Simulation summary

Compound & Symmetry & Case & Functional & Remark & Result \\
\hline
Cu$_2$GeTeS$_2$ & Imm2 & - & r²SCAN & - & ρ 5.19 g/cc; E$_{hull}$ (compound itself excluded from the hull) 25 meV per atom; E$_{coh}$ 3.61 eV atom⁻¹ \\
monoclinic TbMoO₄F & P2₁/c & (100) surface plane & r²SCAN & - & γ$_{surf}$ 0.58 J m-2 \\
C49-TiSi$_2$ & - & - & anisotropic Eliashberg theory in r2SCAN & - & superconducting transition temperature from anisotropic Eliashberg theory in r2SCAN, including any correction for spin-orbit coupling 0.0 K \\
shandite-type Tl$_2$Pd$_3$S$_2$ & - & - & r²SCAN & - & net magnetic moment μ 0.00 Bohr magnetons per atom \\
OsY$_6$O$_{12}$ (0001) & R-3 & - & r²SCAN & - & γ$_{surf}$ 0.87 J m-2 \\
Bi$_2$Al$_3$Te & I4/mmm & - & r2SCAN+rVV10 & - & atomic volume 25.4 Å³ per atom \\
Fe$_2$USi$_2$ & I4/mmm & - & r²SCAN & - & atomic volume 15.6 Å³ per atom \\
Al$_{12}$TiMg$_{16}$ & I-43m & no spin & r²SCAN & - & formation energy from the elements -0.03 eV atom⁻¹ \\
Cu2HgGeTe3S & Cm & - & HSE & - & atomic volume 26.5 Å³ per atom \\
Nb$_4$ZnLi$_2$O$_{12}$ & P1 & - & r²SCAN & - & ion-clamped dielectric constant 5.04; frequency of the lowest Γ-point optical mode 94 1/cm; highest phonon frequency at Γ with the non-analytical term correction 902 1/cm; lowest polar phonon frequency 94 1/cm; zero-frequency birefringence 1.56 \\
trigonal NiTiTeO₆ & P312 & temperature: 300 & r2SCAN+U & without scattering by spins & maximum directional κ$_L$ at 300 K from the r2SCAN+U phonon Boltzmann transport equation 7.88 W/(m·K); average κ$_L$ at 300 K without isotope scattering (r2SCAN+U, phonon BTE) 7.68 W/(m·K); a-axis lattice thermal conductivity κ$_{lat}$ at 300 K (r2SCAN+U, phonon BTE) 7.88 W/(m·K); b-axis κ$_L$ at 300 K from the phonon BTE with r2SCAN+U 7.88 W/(m·K); c-axis lattice thermal conductivity at 300 K from the Boltzmann transport equation with r2SCAN+U 6.94 W/(m·K) \\
Ta$_3$InN$_4$ & Pm-3m & wavelength: 633, thickness: 10 & GGA-PBEsol & - & minimum plasma frequency over polarization directions 7.77 eV; ratio of the second-largest to the largest principal plasma energy 1; optical reflectivity at a wavelength of 633 nm 90 %; Q$_{LSP}$ (−ε′/ε″) at 633 nm 4.05; CIE L* 94; CIELAB a* -3 \\
BiAgPd$_3$ (112) & P2$_1$/m & - & r2SCAN+rVV10 & - & γ$_{surf}$ 1.29 J m-2 \\
Al$_4$Ag$_3$ & R-3m & - & LDA & - & net magnetic moment μ 0.00 Bohr magnetons per atom \\
MgCN$_2$ & R-3m & - & HSE & - & calculated E$_g$ 5.05 eV \\
Mo$_3$Si & P4$_2$/nbc & - & r²SCAN & - & hyperbolic bandwidth 0.00 eV; chroma 3; CIE L* 81; CIELAB a* 1; CIE 1976 colour parameter b* 2.9; minimum plasma frequency over polarization directions 1.87 eV \\
Zr2Ni2P3 & C2/m & (001) surface, no spin & r²SCAN & - & γ$_{surf}$ 1.31 J m-2 \\
CuBe2GaTe4 & I-4 & - & r²SCAN & - & net magnetic moment μ 0.00 Bohr magnetons per atom \\
TiTl$_2$O$_3$ & Pnma & - & HSE & - & calculated smallest direct gap 3.02 eV \\
Sc3In5 & Cmmm & - & r²SCAN & - & incompressibility 70 GPa \\
orthorhombic perovskite SnSrO$_3$ & Pnma & - & r2SCAN, of the electrons alone, at long wavelengths & - & optical birefringence 0.008; refraction index 1.996 \\
Ru$_2$MgSb & Fm-3m & - & r²SCAN & - & ρ(300 K) for 8 nm × 8 nm wire from r2SCAN 15.2 μΩ·cm \\
La$_4$PbTe$_3$ & I4/mmm & - & the Boltzmann equation for a metal (r2SCAN, scaled by Ziman's formula, with PBEsol's spin-orbit correction) & - & phonon-limited resistivity at 77 K from the Ziman formula (r2SCAN, including any spin-orbit correction) 6.84 μΩ·cm \\
Sr2Ga & C2/m & (401) surface & r2SCAN+rVV10 & - & γ$_{surf}$ 0.51 J m-2 \\